DFT results

[DFT-r2SCAN] ordered YScAl0.5In0.5As3 (space group P2/m): mean distance from the As site to its 6 nearest neighbours = 2.810 Å
[DFT-r2SCAN] ordered Ta0.4Nb0.6As (space group C2/m): mean distance from the As site to its 6 nearest neighbours = 2.709 Å
[DFT-PBE] NbAsO5 (space group Cc): mean distance from the As site to its 6 nearest neighbours = 2.040 Å
[PBE+D3(BJ)] AsSb3Se3Te3 (space group Cm): mean distance from the As site to its 6 nearest neighbours = 2.833 Å
[DFT-PBE] AsFeNi2O6 (space group R3) (remark: doubtful): mean distance from the As site to its 6 nearest neighbours = 1.920 Å
[PBE+D3(BJ)] AsSbSe2Te (space group P2/m): mean distance from the As site to its 6 nearest neighbours = 2.831 Å
[DFT-r2SCAN] Ge2As2STe4 (space group Cm): mean distance from the As site to its 6 nearest neighbours = 2.946 Å
[DFT-r2SCAN] Li2ScAsS4 (space group C2/m): mean distance from the As site to its 6 nearest neighbours = 2.570 Å